Simulation summary

DFT (r2SCAN) run on tetragonal Ti4RhPd3 in P4/mmm, No. 123 finished: resistivity times mean free path along worst axis = 16.8 ×10⁻¹⁶ Ω m²
r²SCAN+rVV10 run on trigonal BaAg3Sb2 in P-3m1, No. 164 finished: resistivity times mean free path along worst axis = 26.7 ×10⁻¹⁶ Ω m²
DFT (r2SCAN) run on monoclinic Ba6Ag2AuO in P21/c, No. 14 finished: resistivity times mean free path along worst axis = 60.6 ×10⁻¹⁶ Ω m²
DFT (r2SCAN) run on BaMg6Tl2 in P4/mmm finished: resistivity times mean free path along worst axis = 17.4 ×10⁻¹⁶ Ω m²